| Compound | System | Functional | Average Sc adatom–substrate bond length [Å] | Average bond length between Sc in the topmost layer and the host atoms [Å] |
|---|---|---|---|---|
| clean InN(10-10) | reaction Sc (adatom) + In (top layer) → Sc (top layer) + In (adatom) (incorporation of an adatom), 1.61 nm² cell | r²SCAN+rVV10 | 1.98 | 2.03 |